Formula  Case  Theory  Remark  Reaction barrier measured from the free molecule and the empty glass [eV]  Activation barrier ΔE‡ referenced to the molecule's most stable precursor state at the bond [eV]
a-SiC:H (42 at.% H, Si$_{40}$C$_{44}$H$_{60}$)  reaction Si-Si + H2O → Si-OH + H-Si of one molecule with one Si-Si bond, for cleavage of one 2.4 Å bond chosen for its low TS energy, with attack on Si bound to 3 C and 1 Si, the leaving-group Si joined to 3 C and 1 Si at 96°, 101° and 118° to the cleaved bond  rev-vdW-DF2 on r2SCAN+rVV10 geometries  barely checked against measurements; the glass is a bond-switching model; other bonds change too; probably about 0.2 eV too low, to judge by coupled cluster on molecules  1.30  1.69